First-principles data

With WC, we obtain for monoclinic Mg2CdHgSe4 (Cm, monoclinic) (remark: doubtful: it includes the strain energy of another functional's geometry) a mixing enthalpy with respect to R3m Cd3HgSe4 and R3m Mg3HgSe4 of 0.088 meV per atom.